Calculated properties

DFT-HSE06 predicts that $\mathrm{H_{i}}$-$\mathrm{H_{i}}$ in h-boron nitride (P6$_{3}$/mmc) (at the measured lattice, charge -1, spin 1/2, about C2h symmetry, nucleus: B with 1 H at 1.41 Å and 3 N at 1.49 to 1.50 Å, 1.41 Å from the atom with the most spin, mean of 2 alike) (remark: this charge is never the stable one; in a test radical the isotropic part was over 25% off the all-electron value) has a smallest-magnitude principal value of the ¹¹B hyperfine tensor of 32.9 MHz, an intermediate-magnitude principal value of the ¹¹B hyperfine tensor of 32.9 MHz, a boron-11 HFC principal value (largest in magnitude) of 83.8 MHz and a core contribution to A$_{iso}$(¹¹B) of -19.4 MHz.